Simulation summary

aqueous cleavage of the Si-O bond of SiF-O at a bridgehead of the cage Si(OSiH2O)3SiH (a cluster model of SiO2) by HF2⁻, 3 extra explicit H2O, [etchant] = 1 M, associative pathway
functional: r²SCAN-D4/SMD//B3LYP-D4
remark: this method missed its lab check
G(reactant complex) − G(separated reactants) at 25 °C: 23.6 kJ/mol
Gibbs free energy of the first transition state (Si-F bond formation) relative to the separated reactants at 25 °C: 43.5 kJ/mol
Gibbs free energy of the intermediate (adduct) relative to the separated reactants at 25 °C: 12.1 kJ/mol
free energy of the second transition state (Si–O bond breaking and hydrogen transfer) with respect to the isolated reactants at 25 °C: 33.3 kJ/mol
ΔGPC relative to isolated reactants (T = 25 °C): -25.1 kJ/mol

Al_In near the a-HfO2/a-In3GaZn2O8 interface, 0.6 Å from interface 2 in a-In3GaZn2O8, coordinated by 6 O
functional: HSE
remark: one site in one model
total spin magnetic moment (q = 0): 0.00 Bohr magnetons
d(Al–O), shortest bond of the Al atom, q = 0: 1.785 Å
net atomic charge on the Al atom from IAO population analysis, charge state 0: 1.20 e

sublimation Fe2(C4H14NSi2)4(s) → Fe2(C4H14NSi2)4(g) (C4H14NSi2 has SMILES C[SiH](C)[N-][SiH](C)C), 1 formula unit per primitive cell of the P-1 molecular crystal
functional: PBE0-D4//rev-vdW-DF2
remark: the same calculation in rev-vdW-DF2 missed its lab check on differences between like compounds; the crystal's bond lengths may be wrong, to judge by measurements
sublimation enthalpy ΔH_sub at 298 K: 145.1 kJ/mol

O-site F dopant in amorphous InGaZnO (In/Ga/Zn = 3/2/1)
functional: DD-PBE0
remark: a learned potential made the glass; not checked against measurements; some of the neutral vacancies are shallow in r2SCAN, and may ionise in a larger cell
standard deviation over sites of the Fermi level, counted upwards from the conduction band minimum, at which the ion takes two electrons and parts into a neutral O vacancy and a distant ion (charge +1): 0.16 eV

the reaction SiI2OC(CH3)(CHC(CH3)(O))* → acac* + SiI2* on Co/Si-terminated CoSi2(110), acac: acetylacetonate
functional: optB88-vdW//rev-vdW-DF2
remark: not checked against measurements; an adsorbate has partly split
ΔE_rxn (species adsorbed separately): 0.07 eV

Si(111) with one F on each top Si atom, etch step (*Si)SiF3 + Br(g) → *Si• + SiBrF3(g) (Br• breaking the last Si-Si back bond; once the site has reacted with 2 F2), simulation cell with a 1.15 nm² cross-section parallel to the surface
functional: HSE06-D3(BJ)//r²SCAN+rVV10 with a CCSD(T) cluster correction
remark: this method missed its lab check on barriers; an adsorbed atom starts beneath the surface; its electronic state is in doubt; semilocal DFT tends to lower or remove radicals' barriers; without the halogen atom's spin-orbit coupling
transition-state energy relative to the separated reactants: 0.48 eV

aluminium nitride in P63mc, No. 186, periodically ordered alloy containing 1 C_Al per 8 Al lattice sites, wurtzite, neutral Al7CN8 cell (Cm), shear on the (10-10) plane in the [-12-10] direction, other stresses relaxed
functional: RPBE
remark: not checked against measurements; the cell distorts with no load, and only one orientation of that was followed; earlier instabilities weren't tested
ideal shear strength (ISS) taken as the first peak in true stress: 12.7 GPa
shear strain (engineering) at peak stress: 18.8 %
Δτ_ideal/τ_ideal(pure host): -29.6 %

amorphous In-Ga-Zn oxide (In:Ga:Zn = 2:1:3), O atom (bonded to 2 In and 2 Zn; 3.60 Å from the defect) at interstitial H (charge -1; as H on metal; nearest metals Zn at 1.5 Å, Zn at 1.8 Å, Zn at 1.9 Å, Zn at 2.9 Å and Zn at 3.4 Å)
functional: LAK on r²SCAN geometries
remark: such values missed their lab check; a learned potential made the glass; usually not the lowest form at this charge; includes a lasting rearrangement of the glass
¹⁷O quadrupole coupling C_Q (eQV_zz/h): -1.80 MHz

amorphous In-Ga-Zn oxide (In:Ga:Zn = 2:1:2), In atom (bonded to 5 O at 2.08 to 2.27 Å), defect-free, quenched sample 7
functional: r²SCAN with semicore states
remark: such values missed their lab check, which had only other elements; a learned potential made the glass
QCC C_Q for In-115: 130 MHz

MnCl2(10-14), reaction Mn* + 2 Cl* + 2 CH3OH(g) → Mn vacancy + Mn(OCH3)2(g) + 2 HCl(g) at a top Mn atom (originally bonded to 5 Cl), 1.58 nm² cell
functional: rev-vdW-DF2//r²SCAN+rVV10
remark: r2SCAN+rVV10 missed its lab check on which materials etch
ΔE_overall per atom removed: 3.83 eV

IGZO in R3m, No. 160, vanadium substitutional on Ga, modeled as ordered, q = +2 defects at 1E20/cm³, no phonon scattering by electrons or holes
functional: r²SCAN + T-matrix and Boltzmann transport
remark: this method missed its lab check on dopants that give free carriers; the defect's scattering is probably a little low; the real, disordered material conducts heat much less well
c-axis lattice thermal conductivity κL at room temperature: 16.4 W m⁻¹ K⁻¹

the aqueous cleavage of the Si-C bond of Si(OH)3-CH3 (a cluster model of a low-k organosilicate) by F⁻, 6 further explicit waters, etchant at 1 mol/L, associative path
functional: ωB97M-V/SMD//B3LYP-D4
remark: this method missed its lab check
Gibbs free energy of activation ΔG‡ at 25 °C for the greatest climb from the reactants or any previously reached minimum: 153.3 kJ/mol
log10 of the reaction rate per bond in 1/s from the Eyring equation at 25 °C with 1 M etchant: -14.1
common logarithm of the per-bond second-order rate constant k2 in L mol⁻¹ s⁻¹ (Eyring theory, 25 °C, infinite dilution): -14.1

cubic lanthanum sesquioxide in Ia-3, No. 206, F_O center, chemical potentials referenced to the elemental phases
functional: r²SCAN with HSE06 band edges
remark: not checked against measurements
defect formation enthalpy with the Fermi energy at midgap: -1.57 eV
q minimizing the formation energy E_f(q) at EF = Eg/2 above the VBM: 1 e

B penetration into Al-terminated θ-CuAl2(001), 1.4 B nm⁻², initial state: lowest-energy site ≤ 2.15 Å deep, final state: lowest-energy site 2.15–5 Å deep
functional: rev-vdW-DF2 + harmonic transition-state theory
remark: not checked against measurements
log₁₀[k(200 °C)/s⁻¹]: 9.4
log₁₀[k(300 °C)/s⁻¹]: 10.0
log₁₀[k(400 °C)/s⁻¹]: 10.5

monoclinic HfO2 in P21/c, N on O's site next to N on O's site, on the O site with 3 Hf neighbours at a mean 2.08 Å and the O site with 3 Hf neighbours at a mean 2.08 Å, net spin 1 μB at charge +1 and 0 μB at charge 0
functional: DD-r²SCAN
remark: it has rearranged away from the named sites; one charge is never the lowest (negative U); the host also self-traps holes; such values missed their lab check
spectral width of the emission at T = 0 K (h⁺ capture, initial q = 0): 0.55 eV

gas-phase protolytic ligand exchange between HfCl4 and HN(CH3)2 forming Hf(N(CH3)2)Cl3 and HCl
functional: ωB97X-D3(BJ)
S(products) − S(reactants) at 298 K and 1 bar: -4.7 J/(mol K)
ΔZPVE from reactants to products: -13.5 kJ/mol